Q: What does r2SCAN give for SrMg4Ir2 (space group P42/mnm)?
A: The mean atomic volume is 20.7 Å³/atom.

Q: What does r2SCAN give for Ca4MgGa2 (space group #166)?
A: The mean atomic volume is 28.7 Å³/atom.

Task: estimate the r2SCAN result for Ba2Au3Ga4Sn (space group #115).
Answer: mean atomic volume 23.4 Å³/atom

Task: estimate the r2SCAN result for EuCuP2O7 (space group P-1).
Answer: mean atomic volume 11.7 Å³/atom